r2SCAN+rVV10 gives K3CaY3Te7 (space group R3m, no. 160) a weight loss as tellurium in the first decomposition step of 43.6 %.